Simulation summary

* ScZr2Ru4Ga [R-3m]: r2SCAN computed Eg 0.00 eV
* Ti9GaAl2 [P4/mmm, tetragonal]: r2SCAN computed Eg 0.00 eV
* Fe2Ni5Pt5 [C2/m]: r2SCAN computed Eg 0.00 eV
* RuBi4I2 [I4/m]: r2SCAN+rVV10 computed Eg 0.65 eV
* Rb2CuNi3F12 [R-3m, rhombohedral]: HSE06 computed Eg 0.00 eV
* Rb2Ti4H3F21 [P-1, triclinic]: r2SCAN computed Eg 5.21 eV
* RbKMg2As2 [P4mm, tetragonal]: HSE06 computed Eg 1.90 eV
* moganite-type aluminum phosphate: HSE06 computed Eg 7.71 eV [expt.: AlPO4 (phase not stated): optical gap = 8.1 eV]